We ran hybrid DFT (HSE06) on a Pd-for-Ga substitution (PdGa) in GaN (charge +1, spin 1, about C3v symmetry, nucleus: Ga with 4 N at 1.94 to 1.99 Å, 5.14 Å from the atom with the most spin) (remark: the isotropic part lacks core polarization) and found that its gallium-69 hyperfine parameter along the principal axis of weakest coupling is -2.53 MHz, its gallium-69 hyperfine parameter along the principal axis of second-strongest coupling is -2.78 MHz and its principal value of A(⁶⁹Ga) with the greatest magnitude is -2.78 MHz.